Within ensemble Monte Carlo (on r2SCAN's valleys corrected by HSE06), Li2HgSiO4 (I-42m) is found to have an electron ⟨v⟩ over the first 50 nm travelled at F = 100 kV/cm and T = 600 K of 0.31 10⁷ cm/s and an electron drift velocity at 100 kV/cm and 600 K of 0.31 10⁷ cm/s.

KMgAs (P4/nmm) was studied in ensemble Monte Carlo (on r2SCAN's valleys corrected by HSE06), where its electron ⟨v⟩ over the first 50 nm travelled at F = 100 kV/cm and T = 600 K equals 1.46 10⁷ cm/s and its electron drift velocity at 100 kV/cm and 600 K equals 0.72 10⁷ cm/s.